substitutional N at the O site in amorphous InGaZnO4, original O-site coordination: Ga, Zn and In at 1.86, 1.97 and 2.21 Å, respectively by HSE06 (remark: a learned potential made the glass; not checked against measurements, and a related check on crystals missed; the RPA puts such levels lower in energy; one site in one model) -> transition level below conduction band (+1/-1) 0.70 eV